Calculated properties

r²SCAN+U run on NiFeV4O12 (nickel iron vanadium oxide) in C2 (remark: the magnetic order is undecided) finished: largest atomic magnetic moment = 3.43 Bohr magnetons, magnetization = 0.29 T, energetic preference for ferromagnetism over the lowest-lying alternative ordering = 0.0 meV per magnetic atom
r²SCAN run on stannite Cu2GeMnTe4 finished: largest atomic magnetic moment = 4.34 Bohr magnetons, magnetization = 0.00 T, energetic preference for ferromagnetism over the lowest-lying alternative ordering = -13 meV per magnetic atom
r²SCAN+rVV10 run on Ag16In15RuTe24Se8 in P1 (remark: the magnetic order is undecided) finished: largest atomic magnetic moment = 0.52 Bohr magnetons, magnetization = 0.01 T, energetic preference for ferromagnetism over the lowest-lying alternative ordering = 0.0 meV per magnetic atom
r²SCAN+rVV10 run on Sc6Ga2O (scandium gallium oxide) in Fm-3m finished: largest atomic magnetic moment = 0.28 Bohr magnetons, magnetization = 0.26 T, absolute spin polarisation at the Fermi level = 70 %, energetic preference for ferromagnetism over the lowest-lying alternative ordering = 5 meV per magnetic atom